Calculated properties

compound & case & functional & remark & resonant frequency of phonon–defect scattering [THz] \\
\hline
beta-carborundum & Na$_\text{C}$ defect, defect charge +3, Na relaxes away from the ideal site & r²SCAN + T-matrix & not checked against measurements; the defect's scattering is probably a little low; a weak resonance can come from the cell's size; rough, as an atom is too loosely held to be harmonic & 1.9 \\